Relaxed structures from a DFT study of one V atom on free-standing monolayer 1H-WSe2 with a vacancy of one W and all its six Se neighbours

They can include metastable forms and reference structures, such as a clean host or a free molecule. Learned potentials proposed many of the starting structures, and made any amorphous part.

A slab (Se48VW26, net moment 3 μB), relaxed in r2SCAN+rVV10:
75
Lattice="14.8463 8.5715 0 -14.8463 8.5715 0 0 0 17" pbc="T T F"
Se -3.497 13.321 6.71
Se 3.335 13.387 6.747
Se 8.091 4.744 6.841
Se -8.239 4.768 6.837
Se -4.939 4.778 6.804
Se -1.621 4.793 6.805
Se -10.044 7.622 6.844
Se -6.694 7.64 6.846
Se 9.957 7.581 6.794
Se -5.075 10.484 6.838
Se 4.915 10.502 6.839
Se 8.253 10.471 6.795
Se 4.783 4.707 6.889
Se 1.527 4.764 6.878
Se 6.563 7.622 6.857
Se -3.34 7.673 6.86
Se -0.042 7.721 6.868
Se 3.226 7.664 6.871
Se -8.45 10.475 6.873
Se -1.675 10.626 6.859
Se 1.563 10.644 6.865
Se -0.037 13.874 6.867
Se 2.844 1.716 6.992
Se -3.006 1.743 7.293
W -4.957 2.877 8.398
W -2.1 14.349 8.436
V -0.068 15.945 8.415
W 4.728 2.794 8.549
W -6.595 5.724 8.498
W -3.301 5.725 8.503
W 3.181 5.744 8.547
W 6.478 5.702 8.517
W 9.772 5.69 8.499
W 11.672 8.023 8.483
W -11.738 8.232 8.533
W -8.372 8.569 8.523
W -5.04 8.595 8.505
W 4.911 8.605 8.509
W 8.289 8.585 8.48
W -1.695 8.685 8.512
W 1.594 8.7 8.52
W -6.741 11.419 8.512
W 6.603 11.422 8.49
W -3.414 11.471 8.488
W 3.279 11.515 8.501
W -0.062 11.708 8.487
W 4.942 14.288 8.505
W 1.952 14.446 8.484
W 1.278 3.036 8.623
W -1.316 3.154 8.592
W -0.051 5.816 8.563
Se -0.467 0.985 9.313
Se -0.062 13.933 10.048
Se -4.924 4.708 10.131
Se 6.589 7.646 10.147
Se 8.326 10.484 10.121
Se -1.678 10.65 10.135
Se 1.556 10.673 10.142
Se 2.956 1.741 10.166
Se 4.816 4.727 10.184
Se -8.231 4.755 10.156
Se 8.114 4.753 10.178
Se -10.032 7.596 10.206
Se -6.676 7.623 10.171
Se 9.983 7.625 10.193
Se -3.352 7.672 10.152
Se 3.238 7.698 10.181
Se -0.05 7.769 10.195
Se -8.417 10.47 10.18
Se -5.054 10.493 10.167
Se 4.929 10.514 10.161
Se -3.451 13.349 10.229
Se 3.318 13.396 10.247
Se -1.67 4.841 10.29
Se 1.55 4.832 10.279

A slab (Se48VW26, net moment 3 μB), relaxed in r2SCAN+rVV10:
75
Lattice="14.8463 8.5715 0 -14.8463 8.5715 0 0 0 17" pbc="T T F"
Se -8.185 4.724 6.847
Se 1.586 4.736 6.814
Se -1.571 4.8 6.762
Se 9.903 7.532 6.762
Se -9.978 7.582 6.82
Se -6.599 7.577 6.847
Se -3.281 7.647 6.846
Se 3.273 7.644 6.845
Se 6.583 7.588 6.846
Se 0.01 7.714 6.84
Se -4.985 10.486 6.845
Se 4.985 10.497 6.847
Se -6.676 13.277 6.84
Se -3.308 13.401 6.815
Se 3.29 13.421 6.819
Se -2.716 1.568 6.91
Se 2.844 1.654 6.88
Se -4.819 4.637 6.867
Se 4.843 4.665 6.856
Se -8.404 10.432 6.858
Se 8.421 10.426 6.867
Se -1.619 10.614 6.856
Se 1.61 10.631 6.858
Se -0.011 13.849 6.88
W -4.669 2.696 8.5
W 4.713 2.736 8.5
W 1.288 2.938 8.5
W -1.299 3.066 8.5
W -6.519 5.65 8.5
W -9.881 5.703 8.5
W -3.224 5.707 8.5
W 3.24 5.7 8.5
W 6.526 5.661 8.5
W 0.007 5.774 8.5
W -11.695 8.239 8.5
W 11.541 8.165 8.5
W -8.3 8.526 8.5
W 8.292 8.508 8.5
W -4.958 8.572 8.5
W 4.943 8.578 8.5
W -1.64 8.66 8.5
W 1.644 8.675 8.5
V 13.993 9.06 8.499
W -6.691 11.38 8.5
W 6.694 11.391 8.5
W -3.317 11.486 8.5
W 3.312 11.495 8.5
W -0.012 11.691 8.5
W -4.997 14.249 8.5
W -1.897 14.558 8.5
W 1.863 14.578 8.5
Se -2.716 1.568 10.089
Se 2.844 1.654 10.12
Se -4.819 4.637 10.134
Se 4.843 4.665 10.144
Se -8.404 10.432 10.142
Se 8.421 10.426 10.133
Se -1.619 10.615 10.144
Se 1.61 10.631 10.142
Se -0.011 13.849 10.12
Se -8.185 4.724 10.153
Se 1.586 4.736 10.186
Se -1.572 4.8 10.238
Se 9.903 7.532 10.238
Se -9.978 7.582 10.18
Se -6.599 7.577 10.153
Se -3.281 7.647 10.154
Se 3.273 7.644 10.155
Se 6.583 7.588 10.154
Se 0.01 7.714 10.16
Se -4.985 10.486 10.155
Se 4.985 10.497 10.153
Se -6.675 13.277 10.159
Se -3.308 13.401 10.185
Se 3.29 13.421 10.181

A slab (Se48VW26, net moment 3 μB), relaxed in r2SCAN+rVV10:
75
Lattice="14.8463 8.5715 0 -14.8463 8.5715 0 0 0 17" pbc="T T F"
Se -2.998 1.733 6.845
Se -8.255 4.768 6.846
Se -6.61 7.611 6.846
Se -3.275 7.6 6.846
Se 0.009 7.598 6.846
Se 3.293 7.6 6.846
Se 6.628 7.611 6.846
Se -11.83 10.305 6.845
Se -4.934 10.494 6.846
Se 4.952 10.494 6.846
Se -6.574 13.339 6.846
Se 0.009 13.667 6.845
Se -1.596 4.623 6.851
Se 1.614 4.623 6.851
Se -4.899 4.698 6.853
Se 4.917 4.698 6.853
Se -10.028 7.645 6.85
Se 10.046 7.645 6.85
Se -8.312 10.468 6.853
Se -1.609 10.539 6.853
Se 1.627 10.539 6.853
Se 8.33 10.468 6.853
Se -3.195 13.437 6.85
Se 3.213 13.437 6.85
W -1.369 2.716 8.5
W 1.387 2.716 8.5
W -4.808 2.778 8.5
W 0.009 5.65 8.5
W -9.942 5.742 8.5
W -6.579 5.691 8.5
W -3.257 5.664 8.5
W 3.275 5.664 8.5
W 6.597 5.691 8.5
W -11.792 8.402 8.5
W 11.81 8.402 8.5
V -14.838 8.568 8.5
W -8.297 8.563 8.5
W -4.94 8.568 8.5
W -1.629 8.587 8.5
W 1.646 8.587 8.5
W 4.958 8.568 8.5
W 8.314 8.563 8.5
W -10.02 11.349 8.5
W -6.612 11.426 8.5
W 6.63 11.426 8.5
W -3.266 11.478 8.5
W 3.284 11.478 8.5
W 0.009 11.577 8.5
W -4.887 14.313 8.5
W -1.658 14.586 8.5
W 1.676 14.586 8.5
Se -1.596 4.623 10.149
Se 1.614 4.623 10.149
Se -4.899 4.698 10.148
Se 4.917 4.698 10.147
Se -10.028 7.645 10.15
Se 10.046 7.645 10.15
Se -8.312 10.467 10.147
Se -1.609 10.539 10.147
Se 1.627 10.539 10.147
Se 8.33 10.468 10.147
Se -3.195 13.437 10.149
Se 3.213 13.437 10.15
Se -2.998 1.733 10.155
Se -8.255 4.768 10.154
Se -6.61 7.61 10.154
Se -3.275 7.6 10.154
Se 0.009 7.598 10.154
Se 3.293 7.6 10.154
Se 6.628 7.611 10.154
Se -11.83 10.305 10.155
Se -4.934 10.494 10.154
Se 4.952 10.494 10.154
Se -6.574 13.339 10.154
Se 0.009 13.667 10.154

A slab (Se48VW26, net moment 1 μB), relaxed in r2SCAN+rVV10:
75
Lattice="14.8463 8.5715 0 -14.8463 8.5715 0 0 0 17" pbc="T T F"
Se -3.021 1.743 6.846
Se 2.996 1.744 6.845
Se 1.593 4.633 6.85
Se -8.276 4.778 6.845
Se 8.251 4.778 6.846
Se -6.632 7.621 6.846
Se -3.297 7.61 6.846
Se -0.013 7.608 6.846
Se 3.272 7.61 6.846
Se 6.607 7.62 6.846
Se -10.05 7.655 6.85
Se -4.956 10.504 6.846
Se 4.93 10.504 6.846
Se -0.013 13.678 6.846
Se -1.618 4.633 6.85
Se -4.92 4.708 6.853
Se 4.895 4.708 6.853
Se 10.024 7.655 6.851
Se -8.333 10.478 6.853
Se -1.63 10.549 6.853
Se 1.605 10.549 6.853
Se 8.308 10.478 6.853
Se -3.217 13.446 6.851
Se 3.191 13.446 6.851
V -0.013 0.008 8.502
W -1.391 2.726 8.5
W 1.366 2.726 8.499
W -4.83 2.788 8.5
W 4.806 2.788 8.5
W -6.601 5.701 8.5
W -3.279 5.674 8.5
W -0.012 5.659 8.5
W 3.253 5.674 8.5
W 6.575 5.701 8.5
W -9.963 5.752 8.5
W 9.938 5.752 8.5
W -11.815 8.411 8.499
W 11.788 8.411 8.5
W -8.318 8.573 8.5
W -4.961 8.578 8.5
W -1.65 8.597 8.5
W 1.625 8.597 8.5
W 4.936 8.578 8.5
W 8.292 8.573 8.5
W -6.634 11.436 8.501
W 6.608 11.436 8.5
W -3.288 11.487 8.501
W 3.262 11.487 8.5
W -0.013 11.588 8.501
W -1.68 14.595 8.5
W 1.654 14.597 8.5
Se -1.618 4.632 10.149
Se 1.593 4.632 10.149
Se -4.92 4.708 10.147
Se 4.895 4.708 10.148
Se -10.051 7.655 10.149
Se 10.025 7.655 10.15
Se -8.334 10.477 10.148
Se -1.63 10.549 10.148
Se 1.605 10.549 10.148
Se 8.308 10.478 10.148
Se 3.191 13.447 10.149
Se -3.02 1.743 10.154
Se 2.994 1.742 10.155
Se -8.276 4.778 10.154
Se 8.251 4.778 10.155
Se -6.633 7.62 10.154
Se -3.297 7.61 10.155
Se -0.013 7.607 10.155
Se 3.271 7.61 10.155
Se 6.607 7.62 10.155
Se -4.956 10.503 10.155
Se 4.93 10.504 10.155
Se -3.217 13.446 10.15
Se -0.013 13.678 10.155
